First-principles data

YAgSiS4 (#11) by r2SCAN + spin-orbit coupling -> spin-orbit-induced spin splitting in the valence band 0.00 meV, k-linear spin-splitting coefficient of the valence band 0.00 eV Å, conduction band spin-splitting energy 0.00 meV, coefficient α of the linear-in-k spin splitting in the conduction band 0.00 eV Å
Cs2RbOF (#63) by r2SCAN + spin-orbit coupling -> spin-orbit-induced spin splitting in the valence band 0.00 meV, k-linear spin-splitting coefficient of the valence band 0.00 eV Å, conduction band spin-splitting energy 0.00 meV, coefficient α of the linear-in-k spin splitting in the conduction band 0.00 eV Å
CaAsP (#5) by r2SCAN + spin-orbit coupling -> spin-orbit-induced spin splitting in the valence band 8 meV, conduction band spin-splitting energy 5 meV
Na2Nb4O11 (#9) by r2SCAN + spin-orbit coupling -> spin-orbit-induced spin splitting in the valence band 0.00 meV, k-linear spin-splitting coefficient of the valence band 0.08 eV Å, conduction band spin-splitting energy 0.00 meV, coefficient α of the linear-in-k spin splitting in the conduction band 0.07 eV Å
TeSe2 (P21/c) by r2SCAN + spin-orbit coupling -> spin-orbit-induced spin splitting in the valence band 0.00 meV, k-linear spin-splitting coefficient of the valence band 0.00 eV Å, conduction band spin-splitting energy 0.00 meV, coefficient α of the linear-in-k spin splitting in the conduction band 0.00 eV Å
Al2Se2S (#109) by r2SCAN + spin-orbit coupling -> spin-orbit-induced spin splitting in the valence band 0.00 meV, conduction band spin-splitting energy 0.00 meV
Ca2ZrSi4O12 (#11) by r2SCAN + spin-orbit coupling -> spin-orbit-induced spin splitting in the valence band 0.00 meV, k-linear spin-splitting coefficient of the valence band 0.00 eV Å, conduction band spin-splitting energy 0.00 meV, coefficient α of the linear-in-k spin splitting in the conduction band 0.00 eV Å
Ba4AgAuO6 (#63) by r2SCAN + spin-orbit coupling -> spin-orbit-induced spin splitting in the valence band 0.00 meV, k-linear spin-splitting coefficient of the valence band 0.00 eV Å, conduction band spin-splitting energy 0.00 meV, coefficient α of the linear-in-k spin splitting in the conduction band 0.00 eV Å